{"formula": "product-side complex on the gas-phase ligand-exchange pathway from AlF3 + BCl3 to AlClF2 + BCl2F", "case": "singlet", "xc": "ωB97X-D3(BJ)", "Al–F distance (bond broken in the reaction) [Å]": 3.51, "Mayer bond index of the Al-F bond that the reaction cleaves": 0.00, "B–Cl distance (bond broken in the reaction) [Å]": 4.13, "Mayer bond index of the B-Cl bond that the reaction cleaves": 0.00, "distance between the Al and Cl atoms that become bonded in the reaction [Å]": 2.07, "Mayer bond order of the new Al–Cl bond made by the reaction": 1.26}
{"formula": "the product complex of the gas-phase ligand exchange IrF6 + AlH3 → IrHF5 + AlH2F", "case": "quartet", "xc": "ωB97X-D3(BJ)", "remark": "a structure keeps a stray imaginary mode", "distance between the Al and F atoms that become bonded in the reaction [Å]": 1.65, "Mayer bond order of the new Al–F bond made by the reaction": 1.12}
{"formula": "gaseous AlF2(NH2)⁺", "case": "doublet, cation of: amidodifluoroaluminium", "xc": "ωB97X-D3(BJ)", "Al–F distance (center to ligand) [Å]": 1.611, "aluminum–nitrogen distance [Å]": 1.940, "angle subtended at Al by two F atoms [deg]": 142, "F–Al–N valence angle [deg]": 109}
{"formula": "TaF5 + Al(CH3)3 → Ta(CH3)F4 + Al(CH3)2F TS (ligand exchange, gas phase)", "case": "singlet path, step 2 of 2", "xc": "ωB97X-D3(BJ)", "distance between the Al and F atoms that become bonded in the reaction [Å]": 1.75, "Mayer bond order of the new Al–F bond made by the reaction": 0.72}
{"formula": "intermediate species in the vapor-phase ligand exchange of MoOF4 with Al(CH3)3 producing MoO(CH3)F3 and Al(CH3)2F", "case": "singlet, with both the old and the new bonds", "xc": "ωB97X-V", "distance between the Al and F atoms that become bonded in the reaction [Å]": 1.84, "Mayer bond order of the new Al–F bond made by the reaction": 0.49}
{"formula": "product-side complex on the gas-phase ligand-exchange pathway from HfF4 + AlH(CH3)2 to HfHF3 + Al(CH3)2F", "case": "singlet", "xc": "ωB97X-D3(BJ)", "distance between the Al and F atoms that become bonded in the reaction [Å]": 1.83, "Mayer bond order of the new Al–F bond made by the reaction": 0.56}
{"formula": "gaseous AlF3(NH3)", "xc": "PBE0-D3(BJ)", "R(Al-F), central atom-ligand [Å]": 1.657, "R(Al-N), central atom-ligand [Å]": 1.994, "q_IAO of the central Al [e]": 1.65, "Bader charge of the central Al atom [e]": 2.57}
{"formula": "MoF6 + AlH3 → MoHF5 + AlH2F TS (ligand exchange, gas phase)", "case": "singlet path, step 1 of 2", "xc": "ωB97X-D3(BJ)", "distance between the Al and F atoms that become bonded in the reaction [Å]": 2.02, "Mayer bond order of the new Al–F bond made by the reaction": 0.26}
{"formula": "pre-reactive complex for gas-phase ligand exchange between WF6 and AlH3 to form WHF5 and AlH2F", "case": "singlet", "xc": "ωB97X-D3(BJ)", "distance between the Al and F atoms that become bonded in the reaction [Å]": 2.14, "Mayer bond order of the new Al–F bond made by the reaction": 0.20}
{"formula": "metathesis reaction AlF3 + SiH2Cl2 → AlClF2 + SiH2ClF in the gas phase", "xc": "ωB97X-D3(BJ)", "bond length r(Al–F) (reactant 1, reacting bond) [Å]": 1.64, "Al–F Mayer bond order in the first reactant (reacting bond)": 1.15, "Hirshfeld charge q_Al in reactant 1 [e]": 0.86, "Si–Cl bond length (reacting bond, second reactant) [Å]": 2.04, "Mayer bond index for the Si-Cl bond that reacts in the second reactant": 1.18, "charge on the silicon centre in the second reactant by Hirshfeld partitioning [e]": 0.35}
{"formula": "intermediate species in the vapor-phase ligand exchange of IrF6 with Al(C2H5)3 producing Ir(C2H5)F5 and Al(C2H5)2F", "case": "quartet, whose only reacting bonds are the old Ir-F and the new Al-F", "xc": "ωB97X-D3(BJ)", "distance between the Al and F atoms that become bonded in the reaction [Å]": 1.81, "Mayer bond order of the new Al–F bond made by the reaction": 0.70}
{"formula": "transition state for the gas-phase abstraction reaction AlF3 + H → AlF2 + HF", "case": "doublet path", "xc": "ωB97X-D3(BJ)", "bond-breaking Al···F distance [Å]": 1.87, "Mayer bond order of the breaking Al–F bond": 0.54, "H-F distance (forming bond) [Å]": 1.11, "Mayer bond order of the forming H-F bond": 0.52}
{"formula": "the reactant complex of the gas-phase ligand exchange AlF3 + SiH2I2 → AlF2I + SiH2FI", "case": "singlet", "xc": "ωB97X-D3(BJ)", "Al–F distance (bond broken in the reaction) [Å]": 1.67, "Mayer bond index of the Al-F bond that the reaction cleaves": 0.99, "Si–I distance (bond broken in the reaction) [Å]": 2.47, "Mayer bond index of the Si-I bond that the reaction cleaves": 0.99, "distance between the Al and I atoms that become bonded in the reaction [Å]": 2.71, "Mayer bond order of the new Al–I bond made by the reaction": 0.49}
{"formula": "product-side complex on the gas-phase ligand-exchange pathway from NbF5 + AlH(CH3)2 to NbHF4 + Al(CH3)2F", "case": "singlet", "xc": "ωB97X-D3(BJ)", "distance between the Al and F atoms that become bonded in the reaction [Å]": 1.83, "Mayer bond order of the new Al–F bond made by the reaction": 0.54}
{"formula": "SiF4 + AlH3 → SiHF3 + AlH2F TS (ligand exchange, gas phase)", "case": "singlet path", "xc": "ωB97X-D3(BJ)", "Al-F distance (forming bond) [Å]": 1.83, "Mayer bond order of the forming Al-F bond": 0.56}
{"formula": "intermediate species in the vapor-phase ligand exchange of TaF5 with AlH(CH3)2 producing TaHF4 and Al(CH3)2F", "case": "singlet, with both the old and the new bonds", "xc": "ωB97X-D3(BJ)", "distance between the Al and F atoms that become bonded in the reaction [Å]": 1.84, "Mayer bond order of the new Al–F bond made by the reaction": 0.54}
{"formula": "product-side complex on the gas-phase ligand-exchange pathway from WF6 + Al(C2H5)3 to W(C2H5)F5 + Al(C2H5)2F", "case": "singlet", "xc": "ωB97X-D3(BJ)", "distance between the Al and F atoms that become bonded in the reaction [Å]": 1.82, "Mayer bond order of the new Al–F bond made by the reaction": 0.57}
{"formula": "gaseous AlFI⁺", "case": "singlet, cation of: fluoroiodoaluminium", "xc": "ωB97X-D3(BJ)", "aluminum–fluorine distance [Å]": 1.602, "aluminum–iodine distance [Å]": 2.325, "F–Al–I valence angle [deg]": 180}
{"formula": "WF6 + AlH3 → WHF5 + AlH2F TS (ligand exchange, gas phase)", "case": "singlet path, step 1 of 2", "xc": "ωB97X-D3(BJ)", "distance between the Al and F atoms that become bonded in the reaction [Å]": 2.01, "Mayer bond order of the new Al–F bond made by the reaction": 0.30}